| Compound | Space group | System | Theory | Remark | Directionally averaged hole effective mass (harmonic mean) [m_e] |
|---|---|---|---|---|---|
| Sn3N4 (tritin tetranitride) | No. 220 | - | LDA | doubtful: the gap is so narrow that the bands may be inverted | 1.920 |
| ScGeSe2I | No. 119 | - | PBEsol | doubtful | 0.688 |
| LaScO3 | R-3c | at 4 GPa | PBE | - | 0.830 |
| ordered Ga0.5Al0.5Sb | No. 160 | - | AM05 | doubtful: the gap is so narrow that the bands may be inverted | 0.076 |
| La3YO6 | No. 156 | - | PBE | doubtful | 2.507 |
| ordered Mg0.5Cd0.5S0.75Se0.25 | No. 65 | - | r2SCAN | doubtful | 0.370 |
| ordered Ba0.5Sr0.5Hf0.5Ti0.5O3 | No. 129 | - | r2SCAN | doubtful | 1.300 |
| ordered Zr0.5Ti0.5O2 | No. 115 | - | RPBE | doubtful | 1.587 |